Calculated properties

[r²SCAN] Al1 Ni1 Si1 (F-43m), no spin: computed electronic band gap = 0.0 eV
[r²SCAN] Al1 Ba2 Cu1 Mn2 P4 (P-4m2): computed electronic band gap = 0.2 eV
[r²SCAN] C5 Ta4 U1 (I4/m): computed electronic band gap = 0.0 eV
[r²SCAN] F6 K2 Re1 (Fm-3m): computed electronic band gap = 2.6 eV
[r²SCAN] Ca1 La2 S4 (I-42d): computed electronic band gap = 2.5 eV [measured: Ca1 La2 S4 (Th3P4 type, I-43d): band gap = 2.7 eV (powder)]
[DD-r²SCANH with spin-orbit coupling] As2 Ba1 F12 (P-4m2): computed electronic band gap = 12.8 eV
[r²SCAN+U+rVV10] Cl3 Cr1 Tl1 (C2/c): computed electronic band gap = 1.5 eV
[r²SCAN+rVV10] Ag2 Cs1 I3 (P-4m2): computed electronic band gap = 2.4 eV
[r²SCAN] Na5Pu3O12 (R-3): computed electronic band gap = 0.7 eV
[HSE06] Cl5 H3 N1 Sb1 (P1): computed electronic band gap = 4.2 eV
[r²SCAN+U] V3F10 (C2/m): computed electronic band gap = 1.2 eV
[HSE06] SbSe2I7 (P21/m): computed electronic band gap = 1.1 eV
[PBE] TiOsSi (Ima2): computed electronic band gap = 0.0 eV
[r²SCAN] Ge1 Pd1 Ti1 (P-62m): computed electronic band gap = 0.0 eV
[r²SCAN+rVV10] LiAsF6·H2O (Imma): computed electronic band gap = 5.6 eV
[evGW0] B2 Be2 O5 (Cmc21): computed electronic band gap = 11.5 eV